Crystal & Space group & System & Theory & Remark & Result \\
\hline
In3GaSe2S2 & P3m1 & As substituting for S (site 4 of 4), 1 in 12 & r2SCAN+D3(BJ) & doubtful: the moment doesn't fit the electron count, so bands are partly filled on this k-mesh & net spin moment of the cell 0.556 μB; largest spin moment on one atom 0.130 μB \\
Ti$_2$RuAu (110) surface & P4/mmm, #123 & 4.3 Å thick film & BEEF-vdW & - & density of states within about 0.2 eV of the Fermi level 1.194 states/eV per atom \\